First-principles data

## NaBGeO4 (I-4, #82)
HSE06 hybrid DFT results
calculated minimum direct energy gap: 6.857 eV
directional harmonic mean hole mass ⟨1/m_h*⟩⁻¹: 2.329 m0

## LaZrGe (P4/nmm), neutral Ge vacancy, 24-atom cell, from the pure elements
GGA-PBEsol results
ΔE_f: 3.3 eV

## KCdCO3F (P-6c2, #188), point defect v_Cd (q = 0), 42-atom cell, from the pure elements
optB88-vdW results
remark: doubtful: it includes the strain energy of another functional's geometry
ΔE_f: 5.2 eV

## Hf4ZrSTe9 (Cm, #8), freestanding sheet, 1 layer
vdW-DF3-opt2 results
DOS near E_F (about ±0.2 eV): 0.211 states/eV per atom

## Al3NP2 (P-4m2, #115), point defect P_Al (q = 0) (site 2 of 3), 48-atom cell
DFT-LDA results
calculated largest energy gap near the Fermi level: 0.212 eV
calculated HOMO-LUMO gap: 0.000 eV

## VMoC (P3m1, #156), point defect Re_Mo, 25% Re
DFT-LDA results
DOS near E_F (about ±0.4 eV): 0.502 states/eV per atom

## Cs3KH4S2Se2 (P1, #1)
PBEsol+SOC results
average electron effective mass: 0.36 m0

## Ca8Bi5S (I-4, #82), point defect In_Bi (site 1 of 2), 1 in 10
vdW-DF3-opt2 results
DOS near E_F (about ±0.4 eV): 0.293 states/eV per atom